First-principles data

1. 6H-Ba$_3$InIr$_2$O$_9$: DFT (r2SCAN) plasma frequency 0.51 eV, Fermi velocity v$_F$ (rms) 0.85 ×10⁵ m/s, bulk resistivity × electron mean free path 173 ×10⁻¹⁶ Ω m², minimum unscreened plasma frequency 0.36 eV, maximum plasma frequency 0.56 eV, ρλ along the most favorable axis 137 ×10⁻¹⁶ Ω m²
2. Ni2GaGe3 (C2221): DFT (r2SCAN) plasma frequency 4.39 eV, Fermi velocity v$_F$ (rms) 6.74 ×10⁵ m/s, bulk resistivity × electron mean free path 19.5 ×10⁻¹⁶ Ω m², minimum unscreened plasma frequency 2.99 eV, maximum plasma frequency 5.06 eV, ρλ along the most favorable axis 16.4 ×10⁻¹⁶ Ω m²
3. Ga2 Ir1 Pt1 Sr1 (P4/nmm, #129): DFT (r2SCAN) plasma frequency 4.37 eV, Fermi velocity v$_F$ (rms) 6.05 ×10⁵ m/s, bulk resistivity × electron mean free path 16.0 ×10⁻¹⁶ Ω m², minimum unscreened plasma frequency 2.87 eV, maximum plasma frequency 4.95 eV, ρλ along the most favorable axis 12.5 ×10⁻¹⁶ Ω m²
4. Ca1 In1 Pt4 (F$\bar{4}$3m, #216): DFT (r2SCAN) plasma frequency 3.91 eV, Fermi velocity v$_F$ (rms) 5.52 ×10⁵ m/s, bulk resistivity × electron mean free path 18.7 ×10⁻¹⁶ Ω m²